Formula	Case	Method	Remark	Result
hydroxylated (001) face of anatase-phase TiO2 bearing 4.7 terminal OH groups per square nanometer	C atom (bonded to 2 H, O and C) of intact adsorbed EtOH, adsorbate coverage of 0.78 per nm²	PBEsol ΔSCF on r2SCAN+rVV10 geometries	the real surface's full reconstruction is left out	core-level C 1s binding energy (from the vacuum level of the adsorbate-free surface, calibrated to one measured line) 292.22 eV
hydroxylated (-111) face of monoclinic-phase ZrO2 bearing 4.5 bridging OH groups per square nanometer	C atom (bonded to 3 H and C; one of 2 alike) of intact adsorbed AlMe2(OiPr), adsorbate coverage of 0.75 per nm²	r2SCAN ΔSCF on r2SCAN+rVV10 geometries	its lab check passed, but had no case like this; a bond of the surface opens	core-level C 1s binding energy (from the vacuum level of the adsorbate-free surface, calibrated to one measured line) 289.28 eV
a-Al2O3 with OH coverage of 7.2 nm⁻²	C atom (bonded to H and 2 C; one of 5 alike) of intact adsorbed SiPh(OMe)3, adsorbate coverage of 0.45 per nm²	HSE06 ΔSCF on r2SCAN+rVV10 geometries	its lab check passed, but had no case like this; one small patch, and a learned potential made the glass; the surface is metastable, as it has a lower form	core-level C 1s binding energy (from the vacuum level of the adsorbate-free surface, calibrated to one measured line) 290.27 eV
a-SiO2 terminated by OSi(CH3)3 (2.1 nm⁻²) and OH (2.1 nm⁻²)	C atom (in C2H4O; bonded to 3 H and C) of reacted MeCHO (turned into C3H7O (with CH3 from the slab, on Si)), adsorbate coverage of 0.69 per nm²	HSE06 ΔSCF on r2SCAN+rVV10 geometries	its lab check passed, but had no case like this; one small patch, and a learned potential made the glass; the surface is metastable, as it has a lower form; other products may be lower	core-level C 1s binding energy (from the vacuum level of the adsorbate-free surface, calibrated to one measured line) 289.78 eV
H–Si(100)(2×1) with one Si–H bond per dimer atom	C atom (in C6H14O3V; bonded to 3 H and C; one of 4 alike) of the adsorbed product of the step Si-H* + VO(OiPr)3 → Si-VO(OiPr)2* + iPrOH, adsorbate coverage of 0.85 per nm²	r2SCAN ΔSCF on r2SCAN+rVV10 geometries	its lab check passed, but had no case like this; the product may have lower forms	core-level C 1s binding energy (from the vacuum level of the adsorbate-free surface, calibrated to one measured line) 289.75 eV
fluorinated monoclinic HfO2(001), with 7.6 bridging F per nm²	C atom (bonded to 3 H and C) of intact adsorbed EtSH, coverage 0.95 per nm²	HSE06 ΔSCF on r2SCAN+rVV10 geometries	its lab check passed, but had no case like this; one of several forms of this termination; the surface is metastable, as it has a lower form	core-level C 1s binding energy (from the vacuum level of the adsorbate-free surface, calibrated to one measured line) 290.75 eV
Ru(0001) with one fcc-bound H atom per top-layer Ru atom	C atom (bonded to 3 H and Al) of intact adsorbed AlMeCl2, adsorbate coverage of 0.99 per nm²	RPBE ΔSCF on r2SCAN+rVV10 geometries	its lab check passed, but had no case like this	core-level C 1s binding energy (from the Fermi level, calibrated to one measured line) 282.67 eV
clean NiSi(010) surface (indexed in Pnma with b as the shortest axis)	C atom (bonded to 3 H and N; one of 4 alike) of intact adsorbed Zr(NEtMe)4, adsorbate coverage of 0.44 per nm²	RPBE ΔSCF on r2SCAN+rVV10 geometries	its lab check passed, but had no case like this; the thin slab distorts; the surface is metastable, as it has a lower form; partly dissociated, with a bond stretched by over 18%	core-level C 1s binding energy (from the Fermi level, calibrated to one measured line) 285.28 eV